Computed values

DFT (LDA) run on tetragonal Ti5Se4 (No. 87), substitutional Ir impurity at the Ti site (IrTi) (12-fold site), 1 of 15 replaced (remark: doubtful: it includes the strain energy of another functional's geometry) finished: substitutional energy = 0.99 eV